1. Li5TaO5 (space group C2/m): vdW-DF-cx volume 10.0 Å³/atom